formula & space group & system & theory & result \\
\hline
IrPtSi$_2$ & P2$_1$/m & - & optB86b-vdW & average DOS within approximately ±0.2 eV of the Fermi level 0.138 states/eV per atom \\
Cd$_2$SeS & P-4m2 & - & DFT (PBE) & electron effective mass m* 0.08 m_e \\
LaSO & Cmce & - & r2SCAN meta-GGA & formation energy -3.0 eV/atom \\
K2PdAs2 & Cmcm & - & DFT (PBEsol) & cell volume per atom 28 Å³ per atom \\
MgZnSnSiO$_6$ & R3 & - & MACE-MPA-0 (machine-learned potential) & c$_{44}$ 23.49 GPa; max. Γ phonon freq. (computed cell) 666.6 1/cm; excess enthalpy over a mechanical mixture of R3 MgZnSn$_2$O$_6$ and R3 MgZnSi$_2$O$_6$ 38.52 meV per atom; Poisson's ratio from the Hill-averaged bulk and shear moduli 0.297; isotropic aggregate V$_P$ 5.671 km/s; transverse acoustic velocity v$_T$ in polycrystalline form 3.045 km/s \\
KInS2 & I-42d & (110) surface, 10.1 Å film & DFT (PBE) & calculated min. direct gap 2.199 eV \\
BiSbTe$_3$ & - & neutral vacant Te site (next to 1 Bi and 2 Sb) in a sheet, 20-atom supercell & DFT-LDA & E$_{vac}$ − E$_{VBM}$ 4.9 eV \\
Nb$_3$VN$_4$ & P-6m2 & - & r2SCAN meta-GGA & average DOS within approximately ±0.4 eV of the Fermi level 0.255 states/eV per atom \\
InGaS$_2$ & P-3m1 & - & PBE+D3(BJ) & unit cell dimension a 3.728 Å; unit cell dimension c 31.70 Å; theoretical density 4.328 g cm⁻³; mean nearest-neighbour (NN) spacing 2.445 Å; mean layer spacing 7.924 Å \\
MnFePdNi (1 1 0) & Pmm2 & t$_{film}$ = 8.5 Å & DFT (PBEsol) & total magnetic moment per atom 1.9 Bohr magnetons per atom \\
NbMn (0 1 0) & Cmmm & t$_{film}$ = 8.9 Å & DFT-LDA & average DOS within approximately ±0.2 eV of the Fermi level 1.161 states/eV per atom; spin polarization around the Fermi energy -3.06 %; maximum atom-resolved spin moment 1.296 Bohr magnetons \\
LiCrRu$_2$ & Fm-3m & - & DFT-LDA & average DOS within approximately ±0.4 eV of the Fermi level 0.813 states/eV per atom \\